Simulation summary

We ran r2SCAN+rVV10 on SnHf2Sb3 [#115] and found that its density ρ is 9.89 g cm⁻³, its ΔE vs. competing phases is 24 meV per atom, its crystal binding energy relative to isolated atoms is 4.65 eV/atom and its N(EF) is 0.30 per eV per atom.

We ran r2SCAN+rVV10 on Ag3Na2RbSb2 [#166] and found that its density ρ is 5.32 g cm⁻³, its ΔE vs. competing phases is -5 meV per atom and its crystal binding energy relative to isolated atoms is 2.63 eV/atom.